We ran PBE0-D3(BJ)//ωB97X-D3(BJ) on the gas-phase ion-pair formation e⁻ + MoO2ClI → MoOClI⁺ + O⁻ + e⁻ (remark: not checked against measurements) and found that its thermochemical threshold energy at 0 K is 13.33 eV.
When the transition state in the aqueous oxidation of the Si-Si bond of SiH(SiH3)2-SiH3 (a cluster model of silicon) by peracetic acid with HF (3 further explicit waters, etchant at 1 mol/L, its parts already together, one-step oxidation; at this point: 2 Si-O bonds form, Si-Si breaks, O-O breaks and 2 H transfers) is calculated with ωB97M-V/SMD//B3LYP-D4, the Si-Si Wiberg bond order (bond to the leaving group) is 0.76, the intrinsic atomic orbital charge on the central Si is -0.01 e, the intrinsic atomic orbital charge on the leaving Si is 0.61 e and the Si-O Wiberg bond order (forming bond) is 0.14.
When the (N$_\text{O}$–N$_\text{O}$) defect complex in sapphire (Al$_2$O$_3$) (charge +1, spin 1/2, about C1 symmetry, nucleus: N with 1 N at 1.42 Å and 3 Al at 1.86 to 2.01 Å, part of the defect, 1.42 Å from the atom with the most spin) is calculated with DD-PBE0 on HSE06 geometries, the isotropic ¹⁴N hyperfine coupling a is 5.01 MHz, the axial ¹⁴N hyperfine coupling b (A∥ = a + 2b) is 14.1 MHz and the net spin on the atom (in its Voronoi cell) is 0.248 electrons.
We ran r2SCAN meta-GGA on an O atom (bonded to 1 In, 1 Ga and 1 Zn at 1.87 to 2.20 Å) in low-density a-InGaZnO$_4$ (ρ = 4.75 g/cm³) (defect-free, quenched sample 7) (remark: such values missed their lab check; a learned potential made the glass) and found that its quadrupole coupling C_Q of ¹⁷O is -2.90 MHz and its field-gradient asymmetry η is 0.78.
We ran CCSD(T)//ωB97X-D3(BJ) on the dissociation of WOBr₂ into WBr₂ and O in the gas phase (remark: not checked against measurements; some of this molecule's thresholds have a large triples correction; a ground state's spin is unsure) and found that its bond dissociation energy at 0 K is 7.71 eV.
When an O atom (bonded to 3 Ga; 3.95 Å from the defect) at interstitial H (charge -1; as a hydroxyl; nearest metals Ga at 2.5 Å, Ga at 2.6 Å, Ga at 2.6 Å, Ga at 2.7 Å and Ga at 3.0 Å) in amorphous form of Ga$_2$O$_3$ is calculated with LAK on r2SCAN geometries (remark: such values missed their lab check; a learned potential made the glass; metals trap two of the electrons, and in HSE06 such forms are almost never as stable as charge +1), the quadrupole coupling C_Q of ¹⁷O is 5.12 MHz.
When a slab of hexagonal wurtzite GaN(0001) in contact on both sides with the Ti-terminated surface of short-circuited TiB$_2$(0001) electrodes (8 cation planes thick, AlB2-type TiB2 strained to fit the film, abrupt single-domain model) is calculated with PBEsol on r2SCAN+rVV10 geometries (remark: the same calculation in HSE06 missed its lab check; the electrode is strained by up to 5.2%; carriers spilled into the film in r2SCAN+rVV10, so barriers and fields reflect a pinned band edge, not the interface; in GaN, electron barriers came out too high and hole barriers too low), the electron barrier (interface that the polarization points away from) is -0.17 eV, the electron barrier (interface that the polarization points toward) is 0.67 eV, the hole barrier (interface that the polarization points away from) is 2.07 eV and the hole barrier (interface that the polarization points toward) is 1.22 eV.
When V$_\text{O}$ in monoclinic HfO$_2$ (in its lowest form at each charge) is calculated with r2SCAN meta-GGA (remark: not checked against measurements), the relaxation volume (charge +1, Fermi level at the valence band top) is -1.8 Å³ and the relaxation volume (charge +1, Fermi level at the conduction band bottom) is -1.0 Å³.
We ran r2SCAN meta-GGA on an O atom (bonded to 4 In; 2.29 Å from the defect) at an O vacancy (charge +2; the missing O was bonded to 4 In; nearest metals In at 1.8 Å, In at 2.2 Å, In at 2.2 Å, In at 2.8 Å and In at 3.6 Å) in amorphous In-Ga-Zn-O (In:Ga:Zn = 5:1:6) (remark: such values missed their lab check; a learned potential made the glass; includes a lasting rearrangement of the glass; the sign means little, as η is near 1) and found that its quadrupole coupling C_Q of ¹⁷O is 1.85 MHz and its field-gradient asymmetry η is 0.91.
We ran r2SCAN meta-GGA on tetragonal (P42/nmc) Hf$_{0.5}$Zr$_{0.5}$O$_2$ doped with Si on 6.25% of the cation sites, plus uncompensated vacancies on 1.56% of the O sites (stress-free, one quasi-random Hf15Zr15Si2O63 cell) (remark: the same calculation in r2SCAN+rVV10 missed its lab check; the tetragonal cell is distorted, and is tetragonal only on average; the cell is held, and may deform if free) and found that its mean static permittivity (at fixed strain) is 66.7, its lowest principal static permittivity (at fixed strain) is 19.2, its middle principal static permittivity (at fixed strain) is 50.0 and its highest principal static permittivity (at fixed strain) is 130.9.
We ran HSE06-D3(BJ)//r2SCAN+rVV10 on the etch step (*Si)SiCl3 + Cl(g) → *Si• + SiCl4(g) (Cl• breaking the last Si-Si back bond; once the site has reacted with 2 HCl) on Si(111) capped by a monolayer of H, one on each topmost Si (1.15 nm² cell) (remark: not checked against measurements; the path was followed in a higher electronic state; without the halogen atom's spin-orbit coupling) and found that its reaction energy (from the separated reactants to the adsorbed products, before desorption) is -2.95 eV.
We ran r2SCAN + Boltzmann transport on Si-terminated fluorite NiSi2(111) roughened by a compact island of about half a monolayer of its own atoms (cut with its top layer 0.78 Å above the next (Ni) layer, 151 Å² surface cell) (remark: this method missed its lab check on pure metals) and found that its diffuseness 1 - p of electron scattering (share of drift momentum lost, 0 if specular) is 0.710 and its added resistivity times thickness per surface of a thick film is 21.51 μΩ cm nm.
We ran RPBE-D3//r2SCAN+rVV10 on MoO2Cl2 adsorbed on Si0.5Ge0.5(100)-(2×1), with one H on each dimer atom (coverage 0.82 per nm², reacted: split into MoOHCl2 (with H from the surface, on Ge) and O (on Si), 1 Mo-O bond opened) (remark: not checked against measurements; one random arrangement of the alloy; other products may be lower) and found that its reactive adsorption energy from the gas (negative if exothermic) is -0.75 eV.
When the reaction NH3* + F* → NH2* + HF* on Si-terminated NbSi2(10-12) is calculated with rev-vdW-DF2, the N-H distance in the transition state (breaking bond) is 1.66 Å, the H-F distance in the transition state (forming bond) is 1.00 Å, the magnitude of the transition state's imaginary frequency (rigid slab) is 95 cm-1, the net Bader charge on the adsorbate in the transition state is -0.78 e and the zero-point correction to the forward barrier is -0.09 eV.
When gaseous BF3(OH2) (name: aquatrifluoroboron) is calculated with ωB97X-D3(BJ), the zero-point energy is 1.028 eV, the lowest harmonic wavenumber is 70 cm-1 and the highest harmonic wavenumber is 3894 cm-1.
We ran LAK on r2SCAN geometries on an In atom (neighbours O at 2.04, 2.04, 2.06 and 2.07 Å; nearest metal Ga at 3.26 Å; 4.85 Å from the defect) at an O vacancy (charge +1; the missing O was bonded to 1 In, 1 Ga and 1 Zn; nearest metals Ga at 1.9 Å, Zn at 2.4 Å, In at 2.5 Å, Zn at 2.9 Å and In at 3.5 Å) in amorphous In-Ga-Zn oxide (In:Ga:Zn = 4:2:3) (remark: not checked against measurements; a learned potential made the glass; it may ionize in a larger cell; the isotropic part lacks core polarization; this form is never the stable one in HSE06) and found that its isotropic ¹¹⁵In hyperfine coupling is 154 MHz, its principal ¹¹⁵In hyperfine value (smallest in size) is 152 MHz, its principal ¹¹⁵In hyperfine value (middle in size) is 152 MHz and its principal ¹¹⁵In hyperfine value (largest in size) is 159 MHz.
When the reaction O-MoOCl3* + H2O → O-MoOCl2(OH)* + HCl (co-reactant's ligand exchange; following O-H* + MoOCl4 → O-MoOCl3* + HCl; the grafted Mo is bonded to one O of the surface) on hydroxylated (101) surface of α-cristobalite SiO$_2$, 4.9 OH nm⁻², all single silanols (1.63 nm² cell) is calculated with transition-state theory on ωB97M-V//r2SCAN+rVV10 with a CCSD(T) cluster correction (remark: r2SCAN+rVV10 missed its lab check on barriers; the products lie above the transition state), the log10 of the rate constant of crossing the barrier in s⁻¹ (from the adsorbed state, 300 °C) is 6.0 and the log10 of the rate constant of crossing the barrier in s⁻¹ (from the adsorbed state, 400 °C) is 6.9.
We ran HSE06 on r2SCAN+rVV10 geometries on ZrO$_2$ in the polar orthorhombic Pca2_1 structure doped with Si at 6.25% of cation sites and containing uncompensated O vacancies at 1.56% of O sites (stress-free, one quasi-random Zr30Si2O63 cell, uniform polarization reversal with oxygen crossing the cation planes, through Pbcm) (remark: not checked against measurements) and found that its switching barrier is 184.2 meV per formula unit.
We ran RPBE + transition-state theory with r2SCAN vibrations on tetragonal W$_5$Si$_3$ (I4/mcm, #140) (stoichiometric crystal) (remark: the same calculation in r2SCAN missed its lab check on diffusion in compounds; leaves out a mechanism that could be faster; a lower path may exist) and found that its Arrhenius activation energy at 300 °C of the net-transport (not tracer) diffusivity of W (along c) is 3.08 eV, its log10 of the net-transport (not tracer) diffusivity of W in cm²/s at 100 °C (along c) is -42.7, its log10 of the net-transport (not tracer) diffusivity of W in cm²/s at 300 °C (along c) is -28.2 and its log10 of the net-transport (not tracer) diffusivity of W in cm²/s at 400 °C (along c) is -24.2.
We ran RPBE//rev-vdW-DF2 on the reaction Ru(dmbd)(CO)3* → Ru(dmbd)(CO)2* + CO* on Ru(0001) (dmbd: 2,3-dimethylbutadiene) (remark: a ligand is bound by another atom than usual; the top lies below the separated reactants or products) and found that its activation barrier from the adsorbed reactant is -0.03 eV.
We ran HSE06 hybrid DFT on orthorhombic Zn$_5$Ba (Cmcm, #63) (r2SCAN structure, axes c < b < a) and found that its ballistic conductance per area (across the (111) plane) is 0.421 ×10¹⁵ S/m².
We ran HSE06 hybrid DFT on H on Se's site in free-standing monolayer 1T-ZrSe2 (remark: depends on the cell's size; not checked against measurements) and found that its formation energy when neutral (from H2 gas and solid Se) is 2.30 eV.
When interstitial H in amorphous In-Ga-Zn oxide (In:Ga:Zn = 2:1:1) (mean over sites) is calculated with HISS + transition-state theory with r2SCAN prefactors (remark: a learned potential made the glass; not checked against measurements; only 8 of 32 sites gave a value; in r2SCAN it would probably ionise first at some sites; a larger cell would probably lower r2SCAN's barrier at most sites), the log10 of the lowest-barrier hop's rate per second (charge -1, from H on metal to a hydroxyl, at 100 °C) is -3.8, the log10 of the lowest-barrier hop's rate per second (charge -1, from H on metal to a hydroxyl, at 250 °C) is 1.0 and the log10 of the lowest-barrier hop's rate per second (charge -1, from H on metal to a hydroxyl, at 400 °C) is 3.8.
We ran ωB97M-V//r2SCAN+rVV10 on tricarbonyl(trimethylenemethane)ruthenium adsorbed on a full inhibitor layer of butylamine (bound by BuNH2 → C4H11N*; 1.7 per nm²) on a-Si$_3$N$_4$ with 4.3 NH$_2$/nm² and 4.3 NH/nm² (1.16 nm² cell) (remark: not checked against measurements; one patch of a glass that a learned potential made; the reference layer relaxed to a lower form; the slab has a lower form) and found that its molecular adsorption energy (negative if bound) is -0.87 eV.
We ran r2SCAN meta-GGA on an In atom (neighbours O at 2.04, 2.09 and 2.19 Å; nearest metal In at 3.19 Å; 2.46 Å from the defect) with the most spin in its sphere at an O vacancy holding one H (charge 0; as H on metal; the missing O was bonded to 3 In; nearest metals In at 2.1 Å, In at 2.5 Å, In at 2.5 Å, In at 3.3 Å and In at 3.6 Å) in amorphous In2O3 (remark: a learned potential made the glass; it may ionize in a larger cell; this form is never the stable one in HSE06) and found that its net s spin on the atom (in its PAW sphere) is 0.159 electrons, its net p spin on the atom (in its PAW sphere) is 0.099 electrons and its net d spin on the atom (in its PAW sphere) is -0.004 electrons.
When the reaction O-H* + ZnCl2 → O-ZnCl* + HCl (first ligand exchange) on hydroxylated rutile SnO$_2$(110) (4.7 terminal OH nm⁻², 4.7 bridging OH nm⁻²) (1.29 nm² cell) is calculated with transition-state theory on r2SCAN+rVV10 (remark: this method missed its lab check on barriers; a higher saddle may lie on the way; sensitive to the slab's thickness; the products lie above the transition state), the log10 of the rate constant of crossing the barrier in s⁻¹ (from the adsorbed state, 100 °C) is -2.1, the log10 of the rate constant of crossing the barrier in s⁻¹ (from the adsorbed state, 200 °C) is 1.0, the log10 of the rate constant of crossing the barrier in s⁻¹ (from the adsorbed state, 300 °C) is 3.0 and the log10 of the rate constant of crossing the barrier in s⁻¹ (from the adsorbed state, 400 °C) is 4.4.
When Bi-doped Ge (Fd-3m, 6.8×10²⁰ cm⁻³, 1.56 at.% substitutional Bi) (periodic array of neutral dopants, at the undoped r2SCAN lattice, no spin-orbit coupling, conduction band edge taken at L) is calculated with r2SCAN meta-GGA (remark: not checked against measurements), the band velocity relative to the undoped band's (corrected for the array's band folding, at the Fermi surface) is 0.98, the spectral weight kept by the unfolded band (at the Fermi surface) is 91 %, the share of the band on Bi (at the Fermi surface) is 6.3 % and the share of the band on the replaced atom before doping (at the Fermi surface) is 1.6 %.
When interstitial Al in Mo2N (I41/amd) is calculated with PBEsol on r2SCAN geometries (remark: not checked against measurements; the host's order may not be its lowest; the perfect host can distort, which makes this less sure; a lower, rearranged form of the interstitial may be missing; a lower, disordered structure isn't counted; it pushes an atom of N off its site), the solution energy (against bulk Al) is 5.02 eV.
When a Ga atom (bonded to 4 O at 1.81 to 1.93 Å) in Ga-Zn-O in the amorphous phase (Ga:Zn at. ratio 1:2) (defect-free, quenched sample 1) is calculated with r2SCAN meta-GGA (remark: such values missed their lab check; a learned potential made the glass), the quadrupole coupling C_Q of ⁷¹Ga is 21.7 MHz and the field-gradient asymmetry η is 0.26.
When O adatom layer on the (111) face of rhodium (1.01 nm² cell) is calculated with rev-vdW-DF2, the work function (13.9 per nm²) is 6.72 eV, the mean Bader charge per adsorbate (13.9 per nm²) is -0.66 e, the work function (15.9 per nm²) is 6.72 eV and the mean Bader charge per adsorbate (15.9 per nm²) is -0.65 e.
We ran RPBE//rev-vdW-DF2 on CH$_3$CH(CH$_2$)CH$_3$ ligand loss from Al(CH$_3$CH(CH$_2$)CH$_3$)I* to give AlI* and CH$_3$CH(CH$_2$)CH$_3$* on the Al-terminated (110) surface of Al$_3$Ti (remark: this method puts whole depositions too far uphill) and found that its reaction energy (each species adsorbed separately) is 0.36 eV.
We ran transition-state theory on optB88-vdW//r2SCAN+rVV10 on the reaction [C2H5O]* + Ru(EtCp)2 → EtCp* + [C2H5O]Ru(EtCp) (Ru(EtCp)2 = bis(ethylcyclopentadienyl)ruthenium) at a full inhibitor layer of ethanol (bound by EtOH → C2H5O* + ½ H2; 5.9 per nm²), less one molecule per cell, on Mo(110) (clean surface) (1.54 nm² cell, gas at 10 Pa) (remark: not checked against measurements; a lower path may exist; from a constrained structure, not a true saddle; the reference layer relaxed to a lower form; with estimated vibrations) and found that its log10 of the rate constant of the reaction from the adsorbed state in s⁻¹ (250 °C) is -27.0.